According to r2SCAN+rVV10, the reaction As-Se + H2O → As-OH + H-Se of one molecule with one As-Se bond in vitreous As2Se3 (at one 2.52 Å bond picked for a low transition state, with the attacked As bonded to 3 Se, and the leaving Se to 2 As at an angle of 87° to the bond, before the molecule comes) (remark: a learned potential made the glass) has a Bader charge of the attacked As of 0.54 e and a Bader charge of the leaving Se of -0.42 e.
According to B3LYP-D4/C-PCM, the third transition state in the aqueous cleavage of the B-O bond of B(OH)2-OB(OH)2 (a cluster model of B2O3) by HF with H3O⁺ (3 further explicit waters, etchant at 1 mol/L, its parts already together, associative path; at this point: B-O breaks) has a B-O distance (bond to the leaving group) of 1.996 Å and a magnitude of the imaginary frequency of 208 cm-1.
At the ωB97M-V/SMD//B3LYP-D4 with no outer waters level, the aqueous [Zn(C2H6O2)(H2O)4]²⁺ ion (octahedral, singlet, ligand bound by 2 alcohol OH, protonated at coordinated alcohol O ×2; ligand, in any protonation state: ethylene glycol) shows an intrinsic atomic orbital charge on Zn of 1.57 e, an intrinsic atomic orbital charge on the ethylene glycol ligand of 0.14 e, a mean intrinsic atomic orbital charge per water ligand of 0.07 e and an intrinsic atomic orbital charge on the most positive H of 0.438 e.
According to r2SCAN+rVV10, one Sb atom on free-standing pristine monolayer 1T-SnS2 (where it lands) has a Bader charge of Sb of 0.82 e and a shortest Sb-S distance of 2.45 Å.
At the r2SCAN+rVV10 level, H2S adsorbed on bare monoclinic HfO2(001) (coverage 0.95 per nm², intact) (remark: the surface is metastable, as it has a lower form; at best metastable, as a reacted form is lower in r2SCAN+rVV10) shows a deformation energy of the surface of 0.16 eV, a deformation energy of the adsorbate of 0.02 eV, an interaction energy of the deformed adsorbate and surface of -1.25 eV, a nonlocal dispersion term of the adsorption energy of -0.20 eV, a zero-point energy change on adsorption of 0.08 eV and a highest harmonic wavenumber of the adsorbate of 2606 cm-1.
According to rev-vdW-DF2, CCCH2O on Cu(111) has a net Bader charge on the adsorbate of -1.03 e, a work function change on adsorption (one adsorbate per 0.9 nm²) of -0.44 eV and a highest harmonic wavenumber of the adsorbate of 2922 cm-1.
At the r²SCAN level, hexagonal aluminum nitride (AlN) (P6_3mc) (wurtzite structure, in biaxial tension in (11-20), equal strains in the plane, free along its normal) shows a lowest phonon frequency (over a small supercell's wavevectors without the translations, negative if imaginary, at 14% biaxial strain) of 4.62 THz.
According to transition-state theory on r2SCAN+rVV10, the reaction O-H* + HfCl4 → O-HfCl3* + HCl (first ligand exchange) on α-quartz SiO2(0001) with 9.7 geminal silanols per nm² (1.44 nm² cell) (remark: this method missed its lab check on barriers; a higher saddle may lie on the way; the products lie above the transition state) has a log10 of the rate of crossing the barrier in s⁻¹ (from the gas at 1 Torr, per free site, 300 °C) of 4.4, a log10 of the rate of crossing the barrier in s⁻¹ (from the gas at 1 Torr, per free site, 400 °C) of 3.8, a log10 of the rate constant of crossing the barrier in s⁻¹ (from the adsorbed state, 100 °C) of 3.9, a log10 of the rate constant of crossing the barrier in s⁻¹ (from the adsorbed state, 200 °C) of 5.7, a log10 of the rate constant of crossing the barrier in s⁻¹ (from the adsorbed state, 300 °C) of 6.9 and a log10 of the rate constant of crossing the barrier in s⁻¹ (from the adsorbed state, 400 °C) of 7.7.
According to transition-state theory on optB88-vdW//r2SCAN+rVV10, the reaction [C2H3O2]* + Mo(NMe2)4 → NMe2* + [C2H3O2]Mo(NMe2)3 (Mo(NMe2)4 = tetrakis(dimethylamido)molybdenum) at a full inhibitor layer of acetic acid (bound by AcOH + NH2* → C2H3O2* + NH3; 4.3 per nm²), less one molecule per cell, on a-Si3N4 slab terminated by NH2 (4.3 nm⁻²) and NH (4.3 nm⁻²) (1.16 nm² cell, gas at 10 Pa) (remark: not checked against measurements; an unconfirmed saddle; its edge-sharing tetrahedra may be unusually reactive; one patch of a glass that a learned potential made; the slab has a lower form; with estimated vibrations) has a log10 of the rate constant of the reaction from the adsorbed state in s⁻¹ (250 °C) of -12.0.
At the HSE level, β-ZrSi (Cmcm) (remark: not checked against measurements) shows a Fermi surface area summed over both spins of 12.8 Å⁻², a mean Fermi velocity of 7.19 ×10⁵ m/s and a density of states at the Fermi level of 0.210 states/(eV atom).
At the r2SCAN+rVV10 level, t-ZrO2:Y (P42/nmc) with 6.25% Y on the cation sublattice and 1.56% charge-compensating V_O on the O sublattice (clamped to the polar phase's (111) plane at -2% biaxial strain, in its own lowest orientation, one quasi-random Zr30Y2O63 cell) shows a mean Bader charge of Y of 2.26 e, a mean Bader charge of Zr of 2.69 e and a mean Bader charge of O of -1.35 e.
According to B2GP-PLYP-D3(BJ)//ωB97X-D3(BJ), the gas-phase dissociative ionization e⁻ + AsH(NMe2) → AsH + NMe2⁺ + 2 e⁻ (remark: not checked against measurements; a ground state's spin is unsure; the ion is taken intact, though it has a lower isomer) has a thermochemical threshold energy at 0 K of 11.19 eV.
According to harmonic transition-state theory on r2SCAN+rVV10//rev-vdW-DF2, the reaction MoO2(acac)2* → MoO2(CH3C(O)CC(CH3)O)(acac)* + H* on Mo(110) (acac: acetylacetonate) (remark: the same calculation in rev-vdW-DF2 missed its lab check on barriers) has a log10 of the forward rate constant in s⁻¹ (200 °C) of 6.9, a log10 of the forward rate constant in s⁻¹ (300 °C) of 7.9, a log10 of the forward rate constant in s⁻¹ (400 °C) of 8.6 and a log10 of the reaction probability per collision from the gas (300 °C) of 0.0.
At the r²SCAN level, a Zn atom (bonded to 5 O; 3.23 Å from the defect) at an O vacancy holding one H (charge -1; as H on metal; the missing O was bonded to 2 Ga and 2 Zn; nearest metals Ga at 1.8 Å, Zn at 2.5 Å, Ga at 2.9 Å, In at 3.3 Å and Zn at 3.5 Å) in low-density a-InGaZnO4 (ρ = 5.24 g/cm³) (remark: not checked against measurements; a learned potential made the glass; it may ionize in a larger cell; metals trap two of the electrons, and in HSE06 such forms are almost never as stable as charge +1; includes a lasting rearrangement of the glass; without the cell's charged background, about 0.2 eV higher per unit of positive charge; with the core hole its sign may differ) shows an initial-state Zn 1s binding-energy shift (relative to its element's mean in the defect-free film) of -0.34 eV and an initial-state Zn 1s binding-energy shift (relative to the same atom without the defect) of -0.01 eV.
At the r²SCAN level, nitrogen in an interstitial position (N_i) in hexagonal lanthanum oxide (P-3m1) (remark: the guest may have taken a host atom's site) shows a Bader charge of the N atom (defect charge -3) of -1.83 e.
According to HSE06 on r2SCAN geometries, an O atom (bonded to 2 Ga and 1 Zn at 1.84 to 2.01 Å) (the higher in coupling of 2 such) in amorphous In-Ga-Zn oxide (In:Ga:Zn = 1:3:2) (defect-free, quenched sample 2) (remark: such values missed their lab check; a learned potential made the glass) has a quadrupole coupling C_Q of ¹⁷O of 5.21 MHz.
According to scalar-relativistic PBE0, a single gas-phase pair of neutral F and Ba atoms (lowest electronic state found, classical scattering by the repulsive part of the potential, by centre-of-mass energy) (remark: not checked against measurements) has a momentum-transfer cross section (at 100 eV) of 3.21 Å², a momentum-transfer cross section (at 300 eV) of 2.02 Å², a momentum-transfer cross section (at 1000 eV) of 1.00 Å² and a momentum-transfer cross section (at 3000 eV) of 0.465 Å².
At the GGA-PBEsol level, anti-site disordering in cubic Ir-Al compound IrAl (Pm-3m) (long-range order parameter 0.91, where 1 is ordered and 0 random) (remark: a cell changed shape, which a film might not allow) shows a typical distance from Al to the nearest Al of 2.89 Å, a typical distance from Al to the nearest Ir of 2.54 Å and a typical distance from Ir to the nearest Ir of 2.93 Å.
According to r2SCAN-D4//ωB97X-D3(BJ), the gas-phase dissociative electron attachment e⁻ + Ge(OH)(dmamp) → Ge(dmamp) + OH⁻ (dmamp: 1-dimethylamino-2-methyl-2-propoxo) (remark: not checked against measurements) has a thermochemical threshold energy at 0 K of 2.71 eV.
At the RPBE//rev-vdW-DF2 level, the dissociation of adsorbed CH3C(C)CHCCH3 into adsorbed CH3C(C)CHCCH2 and H on Ru(0001) (remark: not checked against measurements) shows a reaction energy (each species adsorbed separately) of -0.20 eV.
According to LAK on r2SCAN geometries, an O atom (bonded to 3 In and 1 Zn; to 2 In and 1 Zn without the defect; 3.86 Å from the defect) at an O vacancy (charge 0; the missing O was bonded to 2 In and 1 Zn; nearest metals In at 1.7 Å, Zn at 1.7 Å, In at 1.8 Å, Zn at 3.4 Å and Zn at 3.5 Å) in amorphous In-Zn oxide (In:Zn = 1:1) (remark: such values missed their lab check; a learned potential made the glass) has a quadrupole coupling C_Q of ¹⁷O of 3.87 MHz.
At the optB88-vdW//rev-vdW-DF2 level, the reaction C2H6* → 2 CH3* on Si-terminated MnP-type RhSi(011) (axes b < a < c) (remark: the same calculation in rev-vdW-DF2 missed its lab check) shows an activation barrier from the adsorbed reactant of 2.26 eV and an energy of the transition state relative to the gas-phase reactant of 1.93 eV.
At the r2SCAN+rVV10 level, SiH4 on the Si(100)-(2×1):Cl surface, one Cl on every dimer atom (coverage 0.85 per nm², intact) shows a shortest nonbonded distance from adsorbate Si to surface Cl of 3.67 Å and a largest change in Si-H bond length on adsorption of 0.001 Å.
According to a collision-limit estimate on ωB97M-V//PBE0-D3(BJ), the gas-phase reaction BH3(py) → BH3 + pyridine (py: pyridine) (remark: not checked against measurements) has a log10 of an upper bound on the high-pressure rate constant in s⁻¹ (200 °C) of 2.3, a log10 of an upper bound on the high-pressure rate constant in s⁻¹ (300 °C) of 5.0 and a log10 of an upper bound on the high-pressure rate constant in s⁻¹ (400 °C) of 6.8.
According to HSE, the H interstitial near the SiO2/4H-SiC(1-100) interface (2.3 Å into the amorphous SiO2 from interface 1, bonded to 1 O at charge +1, bonded to 1 O at charge -1, Fermi level at the VBM of 4H-SiC, against H2 molecules) (remark: one site in one model; its depth differs with its charge; not checked against measurements) has a formation energy (charge +1) of -0.97 eV.
According to ωB97M-V/SMD//B3LYP-D4, the fourth intermediate in the aqueous cleavage of the Ta-O bond of TaO(OH)2-OTaO(OH)2 (a cluster model of Ta2O5) by H2O2 (keeping its O-O bond) (3 further explicit waters, etchant at 1 mol/L, a path on which the metal first binds the new group; at this point: with the bond whole and a new group other than water on the metal) has a Ta-O Wiberg bond order (bond to the leaving group) of 0.45, an intrinsic atomic orbital charge on the central Ta of 1.97 e and an intrinsic atomic orbital charge on the leaving O of -0.81 e.
According to B2GP-PLYP-D3(BJ)//ωB97X-D3(BJ), gaseous TaF2 (name: tantalum difluoride) (remark: not checked against measurements; a ground state's spin is unsure) has a vertical ionization energy of 8.41 eV, an adiabatic ionization energy of 8.04 eV, a vertical electron affinity of 1.38 eV, an adiabatic electron affinity of 1.39 eV and an anion vertical detachment energy of 1.44 eV.
At the GGA-PBEsol level, the band of the Ge-O stretch of OH bonded to Ge (2 modes per cell) at the reacting site before the step O-H* + HfCl4 → O-HfCl3* + HCl on OH/H-terminated Ge(100)-(2×1) (one of each per dimer, all OH on the same side of the dimer row) (1.3 nm² cell) shows a harmonic wavenumber (intensity-weighted mean) of 632 cm-1.
At the HISS level, an O vacancy with added 2 H near the interface of amorphous SiO2 on amorphous InGaZnO4 (model 2) (3.2 Å into the amorphous InGaZnO4 from interface 1) (remark: one site in one model; a nearby site is lower; a lower state of another sort isn't counted; a lower structure may be missing; the passivant doesn't stay bonded at the defect; the defect moves or rebonds away from this site; an unsure charge correction; its depth differs with its charge; not checked against measurements) shows a passivation reaction energy (negative if exothermic) exchanging atoms with H2 molecules (Fermi level at mid-gap of amorphous InGaZnO4) of -4.65 eV.
According to r2SCAN-D4/SMD//B3LYP-D4, the breaking of the silicon-silicon bond in Si(SiH3)2(OH)-SiH3 (a molecular model of silicon) by the F⁻ ion in water (no further explicit waters, etchant at 1 mol/L, associative path) (remark: this method missed its lab check; with so few waters the separated reactants lie too high, so the etchant seems too reactive) has a Gibbs energy barrier at 25 °C (largest rise from the reactants or any minimum reached first) of 30.9 kJ/mol and a log10 of the Eyring rate per bond in s⁻¹ (25 °C, 1 mol/L of etchant) of 7.4.
According to r²SCAN, ZnO (P63mc) with H on 2.78% of the O sites (1.2×10²¹ cm⁻³) (periodic array of neutral dopants, at the undoped r2SCAN lattice, site symmetry 3m, no spin-orbit coupling) (remark: the same calculation in HSE06 missed its lab check; another form is close in energy, and other methods may prefer it) has a theoretical change in the band gap (undoped host with as many electrons in jellium) of -0.025 eV, a rise of the absorption edge (undoped host with as many electrons in jellium) of 1.335 eV, an optical effective mass (undoped host with as many electrons in jellium) of 0.469 m_e and a unscreened plasma energy (undoped host with as many electrons in jellium) of 1.86 eV.
At the rev-vdW-DF2 level, CH3CH2CHC(ads) on RuAl(100) with Al termination shows a net Bader charge on the adsorbate of -1.47 e, a work function change on adsorption (one adsorbate per 1.07 nm²) of -0.01 eV and a highest harmonic wavenumber of the adsorbate of 3007 cm-1.